Simulation summary

r2SCAN on HSE06 geometries gives a Rh_Zn center in wurtzite zinc oxide (charge +1, spin 1, about C3v symmetry, nucleus: Zn with 4 O at 1.94 to 2.01 Å, 2.99 Å from the atom with the most spin, mean of 3 alike) a C_Q(⁶⁷Zn) of 20.2 MHz and an integrated spin magnetization in the atom's Voronoi volume of -0.001 electrons.